r2SCAN+SOC predicts that monoclinic Mo3TiS2Se6 (Cm, #8) has a density of states within about 0.4 eV of the Fermi level of 0.292 states/eV per atom.
HSE12s predicts that a hexagonal AlYMg(10-10) slab (P-62m, #189) (film 12.6 angstroms in thickness) has a work function of 3.29 eV.
DFT-PBEsol predicts that a tetragonal AlLa2Mg(110) slab (P4/mmm, #123) (film 8.0 angstroms in thickness) (remark: doubtful: the cells may differ in a second way, such as a distortion that only some of them made, so their differences needn't come from the stated change) has a density of states within about 0.2 eV of the Fermi level of 1.183 states/eV per atom.
r2SCAN+rVV10 gives Mg3Pd3Ga2 (Cmcm) a density of states within about 0.4 eV of the Fermi level of 0.329 states/eV per atom.
PET-OMAD-S (machine-learned potential) predicts that a neutral Si-on-Nb antisite (Si_Nb) in tetragonal NbSi4C5 (I-4m2, #119) (50-atom supercell, referenced to the pure elements) (remark: doubtful: the cells may differ in a second way, such as a distortion that only some of them made, so their differences needn't come from the stated change) has a formation energy of -0.89 eV.
DFT-HSE06 predicts that a trigonal MnTlSbI6(11-20) slab (P312, #149) (film 11.3 angstroms in thickness) has an ionization potential of 6.60 eV.
DFT-PBEsol predicts that tetragonal BiYSe (P4/nmm, #129) has a formation energy of -1.25 eV/atom.
r2SCAN+SOC gives a Pd dopant on a Pt site (Pd_Pt) in cubic AlPt2 (Fm-3m, #225) (1 out of 16) (remark: doubtful: it includes the strain energy of another functional's geometry) a substitution energy of 0.19 eV.
DFT-PBEsol gives a Se dopant on a S site (Se_S) (next to 1 As and 3 Bi) in orthorhombic Bi3AsS6 (Cmc2_1, #36) (1 out of 24) a substitution energy of 0.08 eV.
DFT-HSE06 predicts that a tetragonal ordered Ga0.2Al0.8As0.8Sb0.2(100) slab (I-4m2, #119) (film 4.1 angstroms in thickness) has a surface energy of 0.58 J/m2.
DFT-PBEsol predicts that a Ga dopant on a Co site (Ga_Co) (next to 7 Co, 6 Ge and 1 Ni) in trigonal Ni2Co5Ge4 (P3m1, #156) (1 out of 15) has a substitution energy of 0.34 eV.
DFT-r2SCAN predicts that a neutral In monovacancy (V_In) (site 1 of 2) in monoclinic ordered Cs0.5K0.5InI2 (P2/m, #10) (32-site supercell) has a net spin moment of the cell of 1 μB and a largest spin moment on one atom of 0.084 μB.
DFT (LDA) predicts that neutral Cu at an interstitial site (Cu_i) in rhombohedral ordered Mg0.5Cd0.5Se0.75Te0.25 (R3m, #160) (32-atom supercell, referenced to the pure elements) (remark: doubtful: it includes the strain energy of another functional's geometry) has a formation energy of 2.06 eV.
DFT-HSE06 gives a neutral F monovacancy (V_F) in cubic AgKFr2F6 (Fm-3m, #225) (30-atom supercell, referenced to the pure elements) (remark: doubtful: it includes the strain energy of another functional's geometry) a formation energy of -0.96 eV.
DFT-r2SCAN gives a tetragonal Al5PdCo4(101) slab (P4/mmm, #123) (film 8.3 angstroms in thickness) a density of states within about 0.2 eV of the Fermi level of 0.357 states/eV per atom, a spin polarisation near the Fermi level of 20.62 % and a largest spin moment on one atom of 1.769 μB.
DFT-PBEsol gives I substituting for Te (site 1 of 2) in Y6GeTe3Se2 (C2/m) (1 in 9) a density of states within about 0.4 eV of the Fermi level of 0.410 states/eV per atom.
DFT-r2SCAN gives a Zn dopant on a Cu site (Zn_Cu) in tetragonal Cu2AgI4 (P-42m, #111) (1 out of 8) a lattice constant a of 6.009 Å, a lattice constant c of 6.389 Å, a mean distance from the doped site to its 4 nearest neighbours of 2.635 Å and a change in volume per atom of 1.178 %.
HSE12s gives a Mn dopant on a Sc site (Mn_Sc) in cubic Al2ScLa (Fm-3m, #225) (1 out of 8) a density of states within about 0.4 eV of the Fermi level of 0.387 states/eV per atom, a spin polarisation near the Fermi level of 1.93 %, a net spin moment of the cell of 4.843 μB and a largest spin moment on one atom of 4.786 μB.
DFT (LDA) gives a tetragonal PdIrNb2(110) slab (P4/mmm, #123) (film 4.0 angstroms in thickness) a work function of 4.21 eV.
DFT-HSE06 gives the (110) surface of Pb3Se2Te (P2/m) (7.6 Å film) an electron affinity of 3.96 eV.
DFT-PBEsol gives tetragonal AlB2N2P (I-4m2, #119) a volume of 9.3 Å³/atom.
HSE06+D3(BJ) gives a neutral native Br interstitial (Br_i) in orthorhombic ReCl2Br2 (Immm, #71) (30-atom supercell, referenced to the pure elements) (remark: doubtful: it includes the strain energy of another functional's geometry) a formation energy of 2.11 eV.
DFT-HSE06 gives a Cd dopant on an In site (Cd_In) (site 2 of 2) in monoclinic SnIn2CaTe4 (P2/m, #10) (1 out of 8) a density of states within about 0.4 eV of the Fermi level of 0.328 states/eV per atom.
HISS gives a neutral S-on-Te antisite (site 4 of 4) in a sheet of Ga6Te4SeS (60-atom cell) (remark: doubtful) an ionization potential of 6.10 eV.